Simulation summary

- Zn3Sb2 (C2/m), +2.4% biaxial strain in the (010) plane, other dimensions held: DFT (LDA) (remark: doubtful: the average over energy may be far from the value at the Fermi level itself, and can even change the other way) density of states within about 0.2 eV of the Fermi level 0.029 states/eV per atom
- tetragonal MgZrZn (P4/nmm): r2SCAN+rVV10 density of states within about 0.2 eV of the Fermi level 0.513 states/eV per atom
- trigonal NiAgCuAl5 (P3m1): DFT (LDA) density of states within about 0.2 eV of the Fermi level 0.294 states/eV per atom
- Sr2TiNbO6 (Fm-3m): LAK density of states within about 0.2 eV of the Fermi level 0.219 states/eV per atom
- rhombohedral ordered InAs0.2Sb0.8 (R-3m), external pressure of 4 GPa: TM density of states within about 0.2 eV of the Fermi level 0.587 states/eV per atom
- orthorhombic FeCo3Pd3 (Imm2), external pressure of 12 GPa: DFT (LDA) density of states within about 0.2 eV of the Fermi level 0.835 states/eV per atom, spin polarisation near the Fermi level -60.53 %, largest spin moment on one atom 2.758 μB
- L12 niobium trialuminide: DFT-HSE06 density of states within about 0.2 eV of the Fermi level 0.423 states/eV per atom, mean Fermi velocity 6.589 10⁵ m/s
- tetragonal CrNi6Pb (P4/mmm): DFT (LDA) density of states within about 0.2 eV of the Fermi level 0.960 states/eV per atom, spin polarisation near the Fermi level 60.25 %, largest spin moment on one atom 1.423 μB